{"formula": "formation of [FeCl(H2O)5]⁺ from [Fe(H2O)6]²⁺ and Cl⁻ in water with loss of H2O", "xc": "PBE0-D3(BJ)/SMD//B3LYP-D4 with no outer waters", "remark": "the same calculation in ωB97M-V/SMD missed its lab check; the method's mean absolute error on like measurements is 8.8 log units", "log10 K_assoc at T = 25 °C": 8.2}
{"formula": "one Fe atom on free-standing pristine monolayer GaSe", "xc": "HSE06+rVV10 on r2SCAN+rVV10 geometries", "remark": "not checked against measurements", "through-plane migration barrier across the sheet from the deepest site [eV]": 1.67}
{"formula": "amorphous indium gallium zinc oxide (In:Ga:Zn = 2:1:1 in atomic ratio) with interstitial oxygen", "case": "site geometry at q = 0: peroxide, O(1)–Ga 2.05 Å, O(1)–In 2.49, 2.60 Å, O(2)–In 2.15, 2.21 Å, EF = EC, ½O2 reference", "xc": "HISS", "remark": "a learned potential made the glass; not checked against measurements, and a related check on crystals missed; one site in one model; includes a lasting rearrangement of the glass", "defect formation energy, q = 0 [eV]": 0.73}
{"formula": "beta-silicon nitride", "case": "Ge-on-Si substitution next to a C-on-Si substitution, charge 0, Cs symmetry, local vibrational mode: the 3rd highest of 4, in a phonon gap", "xc": "r²SCAN", "remark": "its lab check passed, but had no case like this; may lie within the host's longitudinal optical band", "harmonic vibrational frequency [cm⁻¹]": 770, "harmonic frequency with ¹³C substituted for ¹²C at the defect C atom [cm⁻¹]": 761}